DFT results

tin interfacial diffusion at the coincidence-lattice interface of Cu(111) against Si3N4(0001) in its β phase (lattices matched 9:1 by surface cells, in-plane rotation 0°, Si3N4 lattice strained to fit by -0.3% and -0.3%) was studied in PBEsol (remark: the same calculation in r2SCAN missed its lab check; an idealized interface), where its Sn–V pair migration energy along [-101] (Cu sites) equals 1.42 eV and its Sn–V pair migration energy along [1-21] (Cu sites) equals 1.42 eV.